| compound | space group | case | lab value | functional | remark | result |
|---|---|---|---|---|---|---|
| MgZrN2 | I41/amd | (101) surface, 4.0 Å film | - | DFT (PBEsol) | - | calculated Eg (direct) 1.922 eV |
| F2MgMn2O8P2 | P1, No. 1 | - | - | DFT-LDA | - | maximum spin magnetic moment on a single atom 3.878 Bohr magnetons |
| PdRhYZn(110) surface | F-43m, No. 216 | 11.4 Å thick | - | DFT-LDA | - | work function Φ 3.5 eV |
| HfMg2O4 | I4_1/amd, No. 141 | neutral Mg antisite on the Hf site, 28-site supercell | - | HSE06 hybrid DFT | - | mean radial displacement of the defect's first coordination shell (positive outward) 0.069 Å; largest displacement magnitude among host-lattice atoms 0.083 Å |
| Ru2CuAl3 | Pmma | (001) surface, 12.6 Å film | - | HSE06 hybrid DFT | - | density of states N(E) averaged over approximately EF ± 0.2 eV 0.334 states/eV per atom |
| La2O6W | P2_1/c, No. 14 | neutral vacancy on the La sublattice, 36-site supercell | - | HSE06 hybrid DFT | - | calculated largest gap near EF 2.444 eV; calculated energy gap between occupied and unoccupied states 2.444 eV; maximum spin magnetic moment on a single atom 0.771 Bohr magnetons |
| WC-type CMo | - | substitutional P impurity at the C site, site fraction 1/18 | - | BLYP | doubtful: it includes the strain energy of another functional's geometry | substitutional energy 0.8 eV |
| double perovskite La2NaO6Ru | - | substitutional Ca impurity at the Na site, site fraction 1/4 | - | r2SCAN+D3(BJ)-ATM | not the ground state | substitutional energy -2.6 eV |
| CaPtGe | P21/c | Al substituting for Ge, 25% Al | - | r2SCAN+SOC | - | density of states N(E) averaged over approximately EF ± 0.4 eV 0.307 states/eV per atom |
| Ir3Ru(110) surface | P4/mmm, No. 123 | 5.7 Å thick | - | HSE06 hybrid DFT | doubtful: it includes the strain energy of another functional's geometry | E_surf 3.5 J/m2 |
| VTaCSe2 | P3m1 | sheet, 1 layer | - | r2SCAN+rVV10 | doubtful | work function Φ 4.9 eV |
| Ir3W2Zn | P4/mmm, No. 123 | - | - | DFT (PBEsol) | doubtful | density of states N(E) averaged over approximately EF ± 0.4 eV 0.466 states/eV per atom |
| Ag7PdPt | P-6, No. 174 | - | - | DFT (PBEsol) | - | volume 16 Å³ per atom |
| TaWMo5 | I4mm | neutral W vacancy, 35-atom cell | - | SG4 | - | density of states N(E) averaged over approximately EF ± 0.4 eV 0.610 states/eV per atom |
| O6ThTiZr(010) surface | Cm, No. 8 | 3.9 Å thick | - | HSE06 hybrid DFT | - | mean nearest-neighbour (NN) spacing 1.912 Å; film thickness measured between the outermost atomic centers 3.038 Å; shortest nearest-neighbor distance 1.768 Å |
| AuBiPd14 | P4/mmm, No. 123 | neutral Au antisite on the Pd site (site 4 of 5), 32-site supercell | - | r2SCAN+SOC | - | density of states N(E) averaged over approximately EF ± 0.4 eV 1.235 states/eV per atom |
| Al3Ni2Pd(110) surface | P4/mmm, No. 123 | 6.2 Å thick | - | DFT (PBEsol) | - | E_surf 1.7 J/m2 |
| SrLaF5 | C2/c | - | - | AM05 | doubtful: it includes the strain energy of another functional's geometry | formation energy -4.1 eV atom⁻¹ |
| Nb3PdV5 | Imm2, No. 44 | - | - | MACE-MPA-0 (machine-learned potential) | - | formation energy 0.0 eV atom⁻¹ |
| Hf2Mg3N6Ti | C2/m, No. 12 | neutral Mg antisite on the Hf site, 36-site supercell | - | r2SCAN meta-GGA | - | calculated largest gap near EF 1.367 eV; calculated energy gap between occupied and unoccupied states 0.000 eV |
| AlCu2Ni(11-20) surface | R3m, No. 160 | 7.9 Å thick | - | r2SCAN meta-GGA | - | density of states N(E) averaged over approximately EF ± 0.2 eV 0.484 states/eV per atom |
| keatite (O2Si) | P4_32_12, No. 96 | substitutional Zn impurity at the Si site (site 1 of 2), site fraction 1/12 | undoped O2Si (amorphous, fused silica): band gap = 9.0 eV (298 K) | DD-PBE0 | doubtful | calculated largest gap near EF 4.659 eV |
| InSbGeTe4 | R3m | sheet, 1 layer | - | DFT-LDA | - | calculated Eg (direct) 0.697 eV |
| MnAu2Ga | Pmmm | neutral Ga-on-Mn antisite, 32-atom cell | - | DFT (PBEsol) | - | density of states N(E) averaged over approximately EF ± 0.4 eV 0.471 states/eV per atom; spin polarization around the Fermi energy -6.60 %; net μ_spin per cell 3.768 Bohr magnetons; maximum spin magnetic moment on a single atom 3.773 Bohr magnetons |